| Crystal | System | Theory | Remark | Energy of the initial state with respect to the neutral dangling bond plus free NH3 [eV] |
|---|---|---|---|---|
| interfacial Ge dangling bond (Si₂Ge back-bonds) at SiO2 on unstrained Si0.25Ge0.75(001) | 1.4 Å into the Si0.25Ge0.75 from interface 1, total charge 0, reaction: Ge• + NH3 → Ge-NH2 + H | r²SCAN | one path at one site in one model; the released atom ends up bonded, not free; an end point may not be fully relaxed; the path dips below its start; not checked against measurements | 0.15 |